Simulation summary

| crystal | space group | case | functional | strain energy [meV atom⁻¹] | mean in-plane normal stress in the tension-positive convention [GPa] |
|---|---|---|---|---|---|
| ordered InAs0.5P0.5 | No. 156 | +2% equibiaxial strain in (0001) | DFT (r2SCAN) | 8.733 | 2.530 |